| Formula | Space group | System | Method | Remark | Result |
|---|---|---|---|---|---|
| CdI2-type HfS2 | - | Mn_Hf | r2SCAN+rVV10 with HSE06 band edges | less sure for a partly filled d or f shell; this method missed its lab check | (0/1−) defect level above the top of the valence band 1.05 eV; (0/1−) defect level below the bottom of the conduction band 0.81 eV |
| MgO | - | Sn_Mg, spin-polarized, total moment 0 μB at charge state +2 and 1 μB at charge state +1 | HSE06 | one charge is never the lowest (negative U) | (2+/1+) defect level above the top of the valence band 4.64 eV; (2+/1+) defect level below the bottom of the conduction band 1.90 eV |
| alpha-Al2O3 | R-3c | Sc_Al, spin-polarized, total moment 0 μB at charge state 0 and 1 μB at charge state -1 | DD-r2SCAN | - | (0/1−) defect level above the top of the valence band 8.65 eV; (0/1−) defect level below the bottom of the conduction band 1.49 eV |
| single Mg impurity atom in a borosilicate glass of composition four B to 15 Si | - | ensemble mean over amorphous models, lowest-energy site in each | PBEsol on r2SCAN geometries | not checked against measurements; the glass is a bond-switching model | (2+/0) defect level above the top of the valence band 3.07 eV |
| HfZrO4 | Pc | Au on Hf's site, net spin 0 μB at charge +1 and 1 μB at charge 0 | HISS | this method missed its lab check | (1+/0) defect level above the top of the valence band 1.77 eV; (1+/0) defect level below the bottom of the conduction band 4.73 eV |
| Ge | - | (C_Ge + C_Ge) complex, spin-polarized, total moment 1 μB at charge state -1 and 0 μB at charge state -2 | HISS | the spin is unsure; the pair isn't bound at some charges; this method missed its lab check | (1−/2−) defect level above the top of the valence band 0.89 eV; (1−/2−) defect level below the bottom of the conduction band 0.18 eV |
| rhombohedral MoS2 | - | Au_i | HSE06 + a hydrogenic model with r2SCAN's band mass | a lower state may be missing; spin-orbit coupling matters here, and is left out; less sure for a partly filled d or f shell; this method missed its lab check | (1+/0) defect level above the top of the valence band 1.22 eV; (1+/0) defect level below the bottom of the conduction band 0.08 eV |
| GaAs | - | (V_As + Be_Ga) complex, total magnetization 1 μB (charge +1) and 0 μB (charge 0), defect in a metastable atomic configuration at charges +1 and 0 | HISS | one charge is never the lowest (negative U); this method missed its lab check | (1+/0) defect level above the top of the valence band 0.40 eV; (1+/0) defect level below the bottom of the conduction band 1.31 eV |
| W interstitial in hydrogenated amorphous silicon nitride (a-SiN:H, 20 at.% H) | - | ensemble mean over amorphous models, lowest-energy site in each | PBEsol on r2SCAN geometries | not checked against measurements; the glass is a bond-switching model; this method may prefer other sites; the guest binds to a flaw of the glass in some cells; inside a band | (4+/2+) defect level above the top of the valence band -0.22 eV |
| monoclinic ZrO2 | - | Ga_Zr, spin-polarized, total moment 3 μB at charge state +2 and 2 μB at charge state +1 | HISS | the same atoms are lower as another defect; the host itself traps this carrier about as well; this method missed its lab check | (2+/1+) defect level above the top of the valence band 0.77 eV; (2+/1+) defect level below the bottom of the conduction band 5.36 eV |
| Si2N2O | Cmc21 | P on Si's site, net spin 1 μB at charge -2 and 0 μB at charge -3, in a metastable form at charge -2 | HSE06 | it has rearranged away from the named sites; one charge is never the lowest (negative U) | (2−/3−) defect level above the top of the valence band 5.59 eV; (2−/3−) defect level below the bottom of the conduction band 1.01 eV |
| rhombohedral ordered PbZr0.5Ti0.5O3 | R3m | Pt_Zr | r2SCAN with HSE06 band edges | spin-orbit coupling matters here, and is left out; less sure for a partly filled d or f shell; may be too deep; a charge may not be stable; the host's gap is unsure | (3+/2+) defect level above the top of the valence band 0.43 eV; (3+/2+) defect level below the bottom of the conduction band 3.45 eV |
| monoclinic HfO2 | P21/c | Ba on Hf's site next to W on Hf's site, in its lowest form at each charge | DD-r2SCAN | its two charges lie on unlike sites or axes; not checked against measurements | (0/1−) defect level above the top of the valence band 3.78 eV; pressure dependence of the (0/-1) level above EV, d(ET − EV)/dP 29 meV/GPa; pressure coefficient of EC − ε(0/-1) -21 meV/GPa |
| MgAl2O4 spinel | Fd-3m | Ir on Mg's site | HSE06 | spin-orbit coupling matters here, and is left out; less sure for a partly filled d or f shell; the host's gap may be too narrow | (0/2−) defect level above the top of the valence band 5.60 eV; (0/2−) defect level below the bottom of the conduction band 1.58 eV; (2−/3−) defect level above the top of the valence band 6.43 eV; (2−/3−) defect level below the bottom of the conduction band 0.75 eV |
| alpha-quartz SiO2 | P3221 | (Li_i + C_O) complex, overall spin moment 1 μB when the defect charge is +2, 2 μB when it is +1, metastable arrangement when it is +2 | DD-r2SCAN | one charge is never the lowest (negative U); it has rearranged away from the named sites; the pair isn't bound at some charges | (2+/1+) defect level above the top of the valence band 2.26 eV; (2+/1+) defect level below the bottom of the conduction band 8.32 eV |
| tetragonal ordered Ga0.5Al0.5Sb | P-4m2 | Sr_Al, atomically ordered alloy | HSE06 | spin-orbit coupling matters here, and is left out; may be too deep; not checked against measurements | (0/1−) defect level above the top of the valence band 0.20 eV; (0/1−) defect level below the bottom of the conduction band 0.89 eV |
| triclinic ordered GeSe0.25S0.75 | P-1 | Ti_i, atomically ordered alloy | r2SCAN+rVV10 with HSE06 band edges | a lower state may be missing; less sure for a partly filled d or f shell; a charge may not be stable | (4+/3+) defect level above the top of the valence band 0.16 eV; (4+/3+) defect level below the bottom of the conduction band 1.46 eV; (1−/2−) defect level above the top of the valence band 1.38 eV; (1−/2−) defect level below the bottom of the conduction band 0.24 eV |
| cassiterite (SnO2) | - | Bi_Sn, spin-polarized, total moment 0 μB at charge state +1 and 1 μB at charge state 0 | DD-r2SCAN | - | (1+/0) defect level above the top of the valence band 2.94 eV; (1+/0) defect level below the bottom of the conduction band 1.05 eV |
| rhombohedral AlLaO3 | - | Ta_Al | HSE06 | spin-orbit coupling matters here, and is left out; less sure for a partly filled d or f shell; r2SCAN misplaces the host's 4f levels; the host's gap may be too narrow | (2+/1+) defect level above the top of the valence band 4.66 eV; (2+/1+) defect level below the bottom of the conduction band 0.82 eV; (1+/0) defect level above the top of the valence band 5.11 eV; (1+/0) defect level below the bottom of the conduction band 0.37 eV |
| hexagonal La2O3 | P-3m1 | Au_La | DD-RSH-CAM | spin-orbit coupling matters here, and is left out; less sure for a partly filled d or f shell; r2SCAN misplaces the host's 4f levels; the carriers may be the host's own; a charge may not be stable; the host's gap may be too wide | (4+/3+) defect level above the top of the valence band 0.36 eV; (4+/3+) defect level below the bottom of the conduction band 5.87 eV; (3+/2+) defect level above the top of the valence band 1.64 eV; (3+/2+) defect level below the bottom of the conduction band 4.59 eV; (2+/0) defect level above the top of the valence band 2.03 eV; (2+/0) defect level below the bottom of the conduction band 4.20 eV |
| monoclinic Al7BN8 | Cm | Er_Al, ordered alloy, Wyckoff position 4b, coordinated by 4 N at an average distance of 1.90 Å | DD-RSH-CAM | the carriers may be the host's own; 4f levels left out | (2+/0) defect level above the top of the valence band 1.75 eV; (2+/0) defect level below the bottom of the conduction band 4.15 eV |
| Co_i in amorphous Al2SiO5 | - | ensemble mean over amorphous models, lowest-energy site in each | HSE06 on r2SCAN geometries | not checked against measurements; a learned potential made the glass | (2+/1+) defect level above the top of the valence band 3.39 eV; (1+/1−) defect level above the top of the valence band 4.32 eV |
| N on O's site in amorphous In-Ga-Zn oxide (In:Ga:Zn = 2:3:1) | - | at an O site originally bonded to Ga at 1.98 Å, In at 2.14 Å, In at 2.20 Å, In at 2.28 Å | r²SCAN | a learned potential made the glass; not checked against measurements, and a related check on crystals missed; one site in one model | (1+/1−) defect level above the top of the valence band 0.95 eV |
| wurtzite CdS | P63mc | Au on Cd's site | HSE06 | spin-orbit coupling matters here, and is left out; less sure for a partly filled d or f shell; a charge may not be stable; a lower state may be missing | (2+/0) defect level above the top of the valence band 0.21 eV; (2+/0) defect level below the bottom of the conduction band 2.02 eV |
| La_i in amorphous GeO2 | - | ensemble mean over amorphous models, lowest-energy site in each | r²SCAN | not checked against measurements; a learned potential made the glass; charge or spin leaves the guest in some cells | (1+/0) defect level above the top of the valence band 3.73 eV |
| Si-for-Se substitution in a freestanding 1T-phase ZrSe2 monolayer | - | - | dielectric-dependent range-separated hybrid r2SCAN | depends on the cell's size; one charge is never the lowest in HSE06 (negative U); a charge is only barely stable; such values missed their lab check | (0/1−) defect level above the top of the valence band 1.26 eV; (0/1−) defect level below the bottom of the conduction band 0.56 eV; absolute (0/-1) transition level (vacuum level = 0) -5.23 eV |
| zircon (ZrSiO4) | - | Mn_i | HSE06 | a lower state may be missing; less sure for a partly filled d or f shell; the host's gap may be too narrow; this method missed its lab check | (1+/0) defect level above the top of the valence band 5.25 eV; (1+/0) defect level below the bottom of the conduction band 1.21 eV |
| single Y impurity in OSG (SiCOH) with a CH3/Si ratio of 1 | - | ensemble mean over amorphous models, lowest-energy site in each | HSE06 on r2SCAN geometries | not checked against measurements; the glass is a bond-switching model | (2+/1+) defect level above the top of the valence band 1.78 eV; (1+/0) defect level above the top of the valence band 5.31 eV |
| Si | - | (Co_i + C_Si) complex, minimum-energy configuration at every charge state | DD-r2SCAN | the pair may not be bound | (1+/0) defect level above the top of the valence band 0.35 eV; pressure dependence of the (+1/0) level above EV, d(ET − EV)/dP -26 meV/GPa; pressure coefficient of EC − ε(+1/0) 9 meV/GPa |
| BiSbTe3 | P2/m | Ga on Bi's site, an ordered alloy | G₀W₀@r2SCAN + r2SCAN+rVV10 relaxation energies | an unsure finite-size correction; spin-orbit coupling matters here, and is left out; a charge may not be stable; a lower state may be missing; not converged with the cell's size; not checked against measurements | (1−/2−) defect level above the top of the valence band 0.37 eV |
| cubic BAs | F-43m | Ge on B's site, in its lowest form at each charge | HSE06 | one charge would lose its carrier to a band; not checked against measurements | (1+/0) defect level above the top of the valence band 1.83 eV; pressure dependence of the (+1/0) level above EV, d(ET − EV)/dP -4 meV/GPa; pressure coefficient of EC − ε(+1/0) -2 meV/GPa |
| cubic SrTiO3 | Pm-3m | Pt on Sr's site | DD-RSH-CAM | spin-orbit coupling matters here, and is left out; less sure for a partly filled d or f shell | (2+/0) defect level above the top of the valence band 1.75 eV; (2+/0) defect level below the bottom of the conduction band 2.51 eV |